Calculated properties

[r²SCAN+rVV10] LaYO3(100) [Pnma]/AlInP2(001) [P-4m2] [zincblende (100)]: work of separation = 0.948 J/m², shortest distance across = 2.13 Å, interface dipole = -1.06 eV
[r²SCAN+rVV10] Pm-3m RuAl(110) on Fm-3m K2S(111), fit 3 (remark: this method failed a lab check: work of separation): work of separation = 0.469 J/m²
[r²SCAN+rVV10] Ir(100) [Fm-3m]/BaSrTi2O6(110) [I4mm] [perovskite (100)] (remark: this method failed a lab check: work of separation): work of separation = 2.96 J/m²
[r²SCAN+rVV10 with HSE06 band edges] WO3(001) [P4/nmm]/Cu2ZnSnS4(100) [I-4]: valence offset (film less substrate) = -1.65 eV, conduction offset (film less substrate) = -1.32 eV